a-MgSiO$_{3}$, one H2O molecule, at one cell's bottleneck, in a ring of 1 Mg, 5 Si and 6 O atoms, centred 1.23 Å from the nearest atom of the undisturbed glass, closest contact H to O 1.51 Å
functional: PBE0-D3(BJ) on r2SCAN+rVV10 geometries
remark: not checked against measurements; a learned potential made the glass; bonds of the glass change; for the intact gas, which may also react with the glass; one of the path's saddles is unconfirmed, so the barrier may be too low; a lower path may be missing
permeation barrier (highest point on the lowest-barrier path through the glass, relative to the free gas): 1.03 eV
bottleneck energy of the easiest diffusion path through the glass, relative to the most stable site: 2.60 eV

a-Sc$_{2}$O$_{3}$, one Ne atom, at one cell's bottleneck, in a ring of 4 Sc and 4 O atoms, centred 1.54 Å from the nearest atom of the undisturbed glass, closest contact Ne to Sc 2.23 Å
functional: PBE0-D3(BJ) on r2SCAN+rVV10 geometries
remark: not checked against measurements; a learned potential made the glass; bonds of the glass change
permeation barrier (highest point on the lowest-barrier path through the glass, relative to the free gas): 2.48 eV
bottleneck energy of the easiest diffusion path through the glass, relative to the most stable site: 1.96 eV

a-SnO$_{2}$, one H2 molecule, at one cell's bottleneck, in a ring of 5 Sn and 5 O atoms, centred 1.66 Å from the nearest atom of the undisturbed glass, closest contact H to O 1.70 Å
functional: r2SCAN on r2SCAN+rVV10 geometries
remark: not checked against measurements; a learned potential made the glass; for the intact gas, which may also react with the glass
permeation barrier (highest point on the lowest-barrier path through the glass, relative to the free gas): 1.51 eV
bottleneck energy of the easiest diffusion path through the glass, relative to the most stable site: 1.29 eV

a-GeSe$_{2}$, one CH4 molecule, at the bottleneck of one simulation cell, centered 2.5 Å from the nearest atom of the unperturbed glass, shortest guest–host contact H···Se 2.51 Å
functional: PBE0-D3(BJ) on r2SCAN+rVV10 geometries
remark: not checked against measurements; a learned potential made the glass
permeation barrier (highest point on the lowest-barrier path through the glass, relative to the free gas): 0.71 eV
bottleneck energy of the easiest diffusion path through the glass, relative to the most stable site: 1.04 eV